First-principles data

Crystal; Symmetry; System; Method; Result; measured
monoclinic As4Cu3La3; C2/m; -; r²SCAN+rVV10; "density 6.85 g/cm³; energy above competing phases 42 meV/atom; cohesive energy 4.83 eV/atom; states at Fermi level 0.06 per eV per atom"; -
TcAl12; Im-3; -; r2SCAN meta-GGA; "density 3.35 g/cm³; energy above competing phases -18 meV/atom; cohesive energy 3.97 eV/atom; states at Fermi level 0.21 per eV per atom"; -
GdIr4Be; Cmmm; -; r2SCAN meta-GGA; "density 16.56 g/cm³; energy above competing phases 41 meV/atom; cohesive energy 6.62 eV/atom; states at Fermi level 0.61 per eV per atom"; -
LiNiO2; C2/m; -; r²SCAN+U; "density 4.84 g/cm³; energy above competing phases 13 meV/atom"; LiNiO2 (rhombohedral CsCl2I type, R-3m): density 4.81 g/cm³
rhombohedral AlCuLa2O6; R-3; -; r2SCAN meta-GGA; "density 6.82 g/cm³; cohesive energy 6.13 eV/atom"; -
cubic Cu3Sb4Y3; I-43d; -; r2SCAN meta-GGA; "density 7.16 g/cm³; energy above competing phases 8 meV/atom; cohesive energy 4.25 eV/atom"; -
monoclinic BiF6NaTl2; C2/m; -; r²SCAN+rVV10; "density 7.19 g/cm³; energy above competing phases 36 meV/atom; cohesive energy 3.77 eV/atom"; -
Heusler Cu2GdIn; -; -; r2SCAN meta-GGA; "density 9.08 g/cm³; energy above competing phases 40 meV/atom; cohesive energy 3.88 eV/atom; states at Fermi level 0.35 per eV per atom"; -
orthorhombic Na2PdSe2; Cmc2_1; -; r²SCAN+rVV10; "density 4.68 g/cm³; energy above competing phases -31 meV/atom; cohesive energy 3.36 eV/atom"; -
orthorhombic La6Sb5Te7; Pmm2; spin-unpolarized; r2SCAN meta-GGA; "density 6.79 g/cm³; cohesive energy 4.41 eV/atom; states at Fermi level 0.224 per eV per atom"; -
monoclinic B5Ca2Os3; C2; -; DFT (PBE); "density 8.28 g/cm³; energy above competing phases -115 meV/atom; cohesive energy 6.39 eV/atom; states at Fermi level 0.35 per eV per atom"; -
tetragonal Ba2PRu; P4/nmm; -; r2SCAN meta-GGA; "density 4.71 g/cm³; energy above competing phases 57 meV/atom; cohesive energy 4.16 eV/atom; states at Fermi level 0.41 per eV per atom"; -
tetragonal Ir2Mn6N; I4/mmm; -; r2SCAN meta-GGA; "density 10.32 g/cm³; cohesive energy 4.70 eV/atom; states at Fermi level 0.402 per eV per atom"; -
orthorhombic HgKTl; Pnma; -; r2SCAN meta-GGA; "density 7.46 g/cm³; energy above competing phases -12 meV/atom; cohesive energy 1.37 eV/atom; states at Fermi level 0.34 per eV per atom"; -
trigonal MnO2Zn; P3m1; -; r²SCAN+U; "density 5.04 g/cm³; energy above competing phases 17 meV/atom"; -
orthorhombic BaF6OSc2; Cmmm; -; r2SCAN meta-GGA; "density 4.16 g/cm³; cohesive energy 5.94 eV/atom"; -
hexagonal BaIr2Zn3; P6/mmm; -; r2SCAN meta-GGA; "density 10.46 g/cm³; cohesive energy 3.67 eV/atom; states at Fermi level 0.33 per eV per atom"; -
orthorhombic Br2CsF; Amm2; -; r²SCAN+rVV10; "density 3.73 g/cm³; cohesive energy 2.64 eV/atom"; -
Mg2Zr5O12; P-1; -; DFT (PBE); "density 5.09 g/cm³; energy above competing phases 33 meV/atom; cohesive energy 6.99 eV/atom"; -
beta-HNiO2; -; -; r²SCAN+U; "density 4.55 g/cm³; energy above competing phases 23 meV/atom"; HNiO2 (β): density 4.62 g/cm³ (powder, X-ray diffraction)
rhombohedral BaCl6Cs4; R-3c; -; r²SCAN+rVV10; "density 3.45 g/cm³; energy above competing phases 48 meV/atom; cohesive energy 3.68 eV/atom"; -
CaICl; R-3m; -; r²SCAN+rVV10; "density 3.45 g/cm³; energy above competing phases 24 meV/atom; cohesive energy 3.96 eV/atom"; -
tetragonal Bi2ClO4Sc; P4/mmm; spin-unpolarized; r2SCAN meta-GGA; "density 7.40 g/cm³; cohesive energy 4.79 eV/atom"; -
Lu3HfIr4; Im-3m; -; DFT (PBE); "density 16.39 g/cm³; energy above competing phases 23 meV/atom; cohesive energy 6.92 eV/atom; states at Fermi level 0.74 per eV per atom"; -
MnP-type RhSb; -; -; DFT (PBE); "density 9.82 g/cm³; energy above competing phases -71 meV/atom; cohesive energy 4.68 eV/atom; states at Fermi level 0.42 per eV per atom"; density 10.27 g/cm³ (X-ray density)
trigonal B2C2Li3Mg; P3m1; -; r2SCAN meta-GGA; "density 1.86 g/cm³; energy above competing phases 45 meV/atom; cohesive energy 4.56 eV/atom; states at Fermi level 0.13 per eV per atom"; -
Li3MgBi2; I-42d; -; r2SCAN meta-GGA; "density 5.08 g/cm³; states at Fermi level 0.538 per eV per atom"; -
orthorhombic As2MnSn; Pna2_1; -; DFT (PBEsol); density 5.36 g/cm³; -
triclinic Bi2HgNa4O8; P-1; -; r2SCAN meta-GGA; "density 6.42 g/cm³; cohesive energy 3.40 eV/atom"; -
tetragonal Br5Pb2Tl; I4/mcm; -; r²SCAN+rVV10; "density 6.89 g/cm³; energy above competing phases -13 meV/atom; cohesive energy 3.04 eV/atom"; -
orthorhombic AgNa3O2; Ibam; -; r²SCAN+rVV10; "density 4.06 g/cm³; energy above competing phases -36 meV/atom; cohesive energy 3.22 eV/atom"; -
rhombohedral As3Mg8Se7Zr2; R-3m; -; DFT-LDA; "density 4.90 g/cm³; states at Fermi level 0.17 per eV per atom"; -